DFT results

Formula	Symmetry	System	Method	Remark	Result
proton dissociation step [Fe(NO3)(H2O)5]^2+ <=> [Fe(NO3)(OH)(H2O)4]^+ + H^+ in water	-	ligand, in any protonation state: nitrate	PBE0-D3(BJ)/SMD//B3LYP-D4 with no outer waters and a literature proton hydration energy	the same calculation in ωB97M-V/SMD missed its lab check; the method's mean absolute error on like measurements is 4.1 log units; a structure keeps a stray imaginary mode	acid dissociation exponent at 25 °C -3.9
polar orthorhombic (Pca21) Hf0.5Zr0.5O2 with La on 6.25% of the cation sites, Sc on 6.25% of the cation sites and compensating vacancies on 3.12% of the O sites	-	stress-free, one quasi-random Hf14Zr14La2Sc2O62 cell	DFT (PBEsol)	not checked against measurements; the polar phase is strongly distorted	average high-frequency dielectric constant ε_∞ 5.23
InP	F-43m, No. 216	substitutional Bi solute on the P site at a coherent (111) twin boundary, a rotation twin, charge 0, relative to its site in the bulk	HSE06 on r²SCAN geometries (VASP)	not checked against measurements	site energy at 1.3 Å from the fault center toward the cation face (hexagonal stacking) -0.006 eV; segregation energy E_seg (negative if favorable) in locally cubic stacking, 2.1 Å from the fault center on the anion-face side 0.001 eV
HfN	Fm-3m, No. 225	tungsten diffusion by exchange with a vacancy, on Hf's site, paired with a vacancy of Hf	optB86b-vdW on r²SCAN geometries	not checked against measurements; activation energies built on it missed their lab check	migration barrier in all three dimensions 4.32 eV; energy of the highest solute–vacancy exchange transition state above the lowest-energy solute–vacancy pair 4.32 eV
fluorine-terminated m-HfO2(-111) with a F surface density of 18.3 nm⁻²	-	reaction Hf* + 4 F* + 4 HCOOH(g) → Hf vacancy + Hf(HCOO)4(g) + 4 HF(g) at a top Hf atom (originally bonded to already come out onto the surface, 6.3 Å from its site, and has 6 F), in a rebuilt form of the surface, 1.31 nm² cell	r²SCAN+rVV10	this method missed its lab check on which materials etch; the surface has many rebuilt forms, and lower ones may exist; the surface is metastable, as it has a lower form	ΔE_rxn per atom removed (overall reaction) 3.44 eV
amorphous InGaZnO_x (In/Ga/Zn molar ratio 2/1/1)	-	O atom (bonded to 2 Ga and 2 Zn; 3.39 Å from the defect) at interstitial H (charge -1; as a hydroxyl; nearest metals Ga at 2.4 Å, Ga at 2.7 Å, In at 2.7 Å, Ga at 2.8 Å and Ga at 3.1 Å)	LAK on r²SCAN geometries	such values missed their lab check; a learned potential made the glass; the structure isn't a minimum in HSE06; it may ionize in a larger cell; metals trap two of the electrons, and in HSE06 such forms are almost never as stable as charge +1; the sign means little, as η is near 1	C_Q(¹⁷O) -2.28 MHz
bare Ge(001)-2×1 surface	-	reaction SiH2Cl2(g) → SiHCl2* + H* (dissociative adsorption; SiHCl2 goes to the P atom and H to the Ge atom) at the two atoms of one dimer (bare Ge and bare P), 2.56 nm² cell	RPBE//r²SCAN+rVV10	not checked against measurements	adsorption energy of the reactant before it reacts (negative values mean binding) 0.08 eV; reaction energy relative to the separated reactants -0.65 eV
SiI3N(CH3)2(a) → SiI2N(CH3)2(a) + I(a) step on the C49-TiSi2(021) slab terminated by Si (bulk cell with a < c < b)	-	-	rev-vdW-DF2	-	Si-I separation at the saddle point for the dissociating bond 2.92 Å; transition-state imaginary-mode wavenumber with immobile slab atoms, sign dropped 61 cm⁻¹; q_ads(TS), net Bader charge -0.27 e; ΔE_ZPE‡ for the forward reaction -0.03 eV
TiN(111), with a full layer of O in the places of the next N, and H on one O in three	-	MoO2Br2 adsorbed, 0.93 nm² cell	r²SCAN+rVV10	not checked against measurements; crowded by its periodic images; the adsorbed molecule is an ion	molecular adsorption energy (negative if bound) -1.26 eV
(-111) facet of monoclinic HfO2 hydroxylated to 2.3 terminal and 2.3 bridging OH sites per nm²	-	loss peak (mostly the O-H stretch of hydrogen-bonded OH bonded to two Hf) in the infrared difference spectrum (after less before, reacting groups only, field normal to the surface, 20 cm-1 line width) of the step O-H* + Hf(OMe)4 → O-Hf(OMe)3* + MeOH, 1.3 nm² cell	r²SCAN+rVV10	such values missed their lab check in r2SCAN+rVV10; the product may have lower forms	harmonic wavenumber 3111 cm⁻¹
first transition state in the aqueous oxidation of the Si-As bond of SiH2(OH)-AsH2 (a cluster model of arsenic-doped silicon) by HO2⁻	-	3 further explicit waters, etchant at 1 mol/L, multistep oxidation; at this point: Si-O forms	ωB97M-V/SMD//B3LYP-D4	-	Wiberg bond index of the Si–As bond to the leaving group 0.95; intrinsic atomic orbital (IAO) charge on the Si center 0.96 e; leaving As atom charge (IAO) -0.11 e; Wiberg bond index of the forming Si–O bond 0.14
single gas-phase pair of neutral Ga and Ge atoms	-	lowest electronic state found, relative to the separate atoms	scalar-relativistic r²SCAN	not checked against measurements	energy relative to the separated atoms at R = 1.2 Å 39.23 eV; energy relative to the separated atoms at R = 1.3 Å 24.68 eV; energy relative to the separated atoms at R = 1.4 Å 15.35 eV; energy relative to the separated atoms at R = 1.5 Å 9.238 eV; energy relative to the separated atoms at R = 1.6 Å 5.203 eV; energy relative to the separated atoms at R = 1.8 Å 0.812 eV
graphite (0001) substrate	-	one impact of a neutral 30 eV Ar atom, incident along the normal, on a line that passes 0.70 Å from C at the top and 0.72 Å from C at the top, slab at 0 K, depths below the host's highest atom, negative above it	r²SCAN molecular dynamics	one trajectory, not a mean	depth of the projectile at t = 1.1 fs -3.32 Å; depth of the projectile at t = 6.5 fs -2.67 Å; depth of the projectile at t = 12 fs -2.02 Å; depth of the projectile at t = 18.1 fs -1.39 Å; depth of the projectile at t = 21.2 fs -1.14 Å; depth of the projectile at t = 38.4 fs -0.73 Å
CH3N(ads) → CH3(ads) + N(ads) on the Ru(10-11) surface	-	-	r²SCAN+rVV10//rev-vdW-DF2	not checked against measurements	energy of reaction with all species adsorbed separately -0.39 eV
gas-phase ligand exchange between PtCl2(CO)2 and Zn(C2H5)2 to form Pt(C2H5)Cl(CO)2 and Zn(C2H5)Cl	-	-	ωB97X-D3(BJ)	-	distance between the newly bonded Pt and C atoms in the first product 2.08 Å; first-product Mayer bond order for the newly created Pt–C bond 0.84; net atomic charge of Pt in the first product by Hirshfeld partitioning 0.30 e; d(Zn–Cl) of the new bond in the second product 2.11 Å; Zn–Cl Mayer bond order in the second product (new bond) 1.02; Hirshfeld charge on Zn in the second product 0.50 e
bare α-Al2O3 (0001) substrate	-	C atom (bonded to 2 H and 2 C; one of 2 alike) of intact adsorbed Ru(EtCp)2, coverage 0.73 per nm²	r²SCAN+rVV10	-	carbon–hydrogen bond length 1.09 Å; length of the shortest carbon–carbon bond 1.49 Å; length of the longest carbon–carbon bond 1.53 Å; vertical position with respect to the top non-H surface atom prior to adsorption 2.8 Å